Calculated properties

InAl3P4 [P-43m], Cr on In's site, an ordered alloy by r²SCAN → Bader charge of the Cr atom (defect charge +1) 1.14 e, Bader charge of the Cr atom (defect charge 0) 1.13 e, Bader charge of the Cr atom (defect charge -1) 1.02 e, Bader charge of the Cr atom (defect charge -2) 0.83 e